Within optB86b-vdW, Tl2SrTe2 in R-3m is found to have a mean atomic volume of 36.4 Å3/atom.